1. gallium arsenide (F-43m, no. 216), 1/2[1-10](111) slip, shuffle set, ε<sub>xx</sub> = ε<sub>yy</sub> = +2% with x and y in the slip plane: r2SCAN meta-GGA magnitude of the slip displacement vector 4.088 Å
2. indium arsenide (F-43m, no. 216), 1/2[1-10](110) slip: r2SCAN meta-GGA magnitude of the slip displacement vector 4.320 Å
3. MgO (Fm-3m), slip by 1/2[1-10] on (110), under 3% tensile strain along the plane's normal, counting the work against that constant stress: r2SCAN meta-GGA magnitude of the slip displacement vector 2.973 Å
4. titanium nitride (Fm-3m, no. 225), 1/6[-1-12](111) slip: r2SCAN meta-GGA magnitude of the slip displacement vector 1.728 Å
5. silicon (Fd-3m, no. 227), 1/6[11-2](111) slip, slip between the closely spaced atomic planes (glide set): r2SCAN meta-GGA magnitude of the slip displacement vector 2.223 Å
6. silicon carbide (P6<sub>3</sub>mc, no. 186), 1/3[1-100](0001) slip, 6H glide set, stretched 3% along the plane normal, with the work term of the constant normal stress included: r2SCAN meta-GGA magnitude of the slip displacement vector 1.777 Å
7. MoSi2 (I4/mmm), slip by [100] on (001), between atomic planes 1.33 Å apart: r2SCAN meta-GGA magnitude of the slip displacement vector 3.202 Å
8. hafnium (P6<sub>3</sub>/mmc, no. 194), 1/3[-12-10](10-10) slip, 3% compressive strain normal to the plane, including the work done against the constant normal stress: r2SCAN meta-GGA magnitude of the slip displacement vector 3.198 Å
9. indium phosphide (F-43m, no. 216), 1/2[1-10](111) slip, shuffle-set slip, 10×10²⁰ conduction electrons per cubic centimeter: r2SCAN meta-GGA magnitude of the slip displacement vector 4.177 Å
10. copper (Fm-3m, no. 225), 1/2[1-10](110) slip: r2SCAN meta-GGA magnitude of the slip displacement vector 2.528 Å
11. hafnium disilicide (Cmcm, no. 63), slip along [100] on the (001) plane, cut between planes with d = 1.82 Å, axes chosen so that b > a > c: r2SCAN meta-GGA magnitude of the slip displacement vector 3.657 Å
12. palladium (Fm-3m, no. 225), 1/2[1-10](111) slip: r2SCAN meta-GGA magnitude of the slip displacement vector 2.765 Å
13. ruthenium (Fm-3m, no. 225), 1/6[11-2](111) slip, 3% compressive strain normal to the plane, including the work done against the constant normal stress: r2SCAN meta-GGA magnitude of the slip displacement vector 1.546 Å
14. ZnO (P63mc), slip by [0001] on (10-10), between atomic planes 1.87 Å apart: r2SCAN meta-GGA magnitude of the slip displacement vector 5.212 Å
15. CoSn (P6/mmm, no. 191), slip along [0001] on the (01-10) plane, d = 1.51 Å between the atomic planes on either side of the cut: r2SCAN meta-GGA magnitude of the slip displacement vector 4.190 Å
16. TiSi2 (P6222), slip by 1/3[2-1-10] on (01-10), between atomic planes 0.66 Å apart: r2SCAN meta-GGA magnitude of the slip displacement vector 4.706 Å
17. Zr (P63/mmc), slip by 1/3[-12-10] on (10-10), under 3% tensile strain along the plane's normal, counting the work against that constant stress: r2SCAN meta-GGA magnitude of the slip displacement vector 3.245 Å
18. AuSn (P6<sub>3</sub>/mmc, no. 194), 1/3[2-1-10](01-12) slip, d = 1.50 Å between the atomic planes on either side of the cut: r2SCAN meta-GGA magnitude of the slip displacement vector 4.354 Å
19. cadmium sulfide (P6<sub>3</sub>mc, no. 186), 1/3[-1-123](11-22) slip, d = 1.34 Å between the atomic planes on either side of the cut: r2SCAN meta-GGA magnitude of the slip displacement vector 7.944 Å
20. nickel monoaluminide (Pm-3m, no. 221), slip along [001] on the (110) plane, ε<sub>⊥</sub> = +3% (tension positive), energies as enthalpies at the resulting constant normal stress: r2SCAN meta-GGA magnitude of the slip displacement vector 2.864 Å
21. scandium trialuminide (Pm-3m, no. 221), 1/6[11-2](111) slip, cut at d = 2.34 Å, in-plane biaxial strain ε<sub>∥</sub> = +2% (tension positive): r2SCAN meta-GGA magnitude of the slip displacement vector 1.702 Å
22. tantalum (Im-3m, no. 229), 1/2[1-11](110) slip: r2SCAN meta-GGA magnitude of the slip displacement vector 2.862 Å
23. silver (Fm-3m, no. 225), 1/6[11-2](111) slip: r2SCAN meta-GGA magnitude of the slip displacement vector 1.676 Å
24. osmium (P6<sub>3</sub>/mmc, no. 194), 1/3[-12-10](10-10) slip, 3% compressive strain normal to the plane, including the work done against the constant normal stress: r2SCAN meta-GGA magnitude of the slip displacement vector 2.738 Å